Calculated properties

* SrMgBr2 [R-3m]: r²SCAN+D3(BJ) hole mass (harmonic mean over directions) 0.417 m_e
* PbSiGe₆ [I-4, tetragonal]: PET-OMAD-S (machine-learned potential) (remark: without LO-TO splitting) highest zone-center phonon frequency 347 cm-1
* Hf₂NSe [P6₃/mmc, hexagonal]: BLYP computed band gap 0.00 eV
* TaTi₂S₅Se [P3m1, trigonal]: HSE06+D3(BJ) density of states within about 0.2 eV of the Fermi level 0.218 states/eV per atom